Computed values

DFT-PBE run on Li4PdCdIn2 (space group No. 160), point defect Mg_Cd, 1 out of 4 finished: substitution energy = 0.29 eV
MACE-MPA-0 (machine-learned potential) run on HfOs2 (space group No. 194), point defect Zr_Hf, 1 out of 12 finished: substitution energy = 0.08 eV